Calculated properties

Within PBEsol ΔSCF on r²SCAN+rVV10 geometries, a surface Ti atom (bonded to 8 Si, and to Co of the adsorbate; level with the adsorbate-free surface's top heavy atom) beside reacted CoCp(CO)2 (split into C5H5Co (on Si and Ti), CO (on Ti) and CO (on Si and Ti)) on bare C54-TiSi2(001) (coverage 0.64 per nm²) (remark: its lab check passed, but had no case like this; the thin slab distorts; the surface is metastable, as it has a lower form; other products may be lower) is found to have a ΔBE(Ti 2p3/2) vs. the substrate peak of 0.60 eV.

A surface Ti atom (bonded to 5 N, and to N of the adsorbate; 0.2 Å above the adsorbate-free surface's top heavy atom) beside the adsorbed product of the step Hf(NMe2)4 → Hf(NMe2)3* + NMe2* on bare TiN(100) surface (coverage 0.86 × 10¹⁴ cm⁻²) was studied in r²SCAN ΔSCF on r²SCAN+rVV10 geometries (remark: its lab check passed, but had no case like this; the program warned about the relaxation's electronic state; the product may have lower forms), where its ΔBE(Ti 2p3/2) vs. the substrate peak equals 0.51 eV, its initial-state contribution to the Ti 2p3/2 core-level shift relative to the substrate peak equals 0.49 eV and its final-state term of ΔEB(Ti 2p3/2) relative to the substrate peak equals 0.02 eV.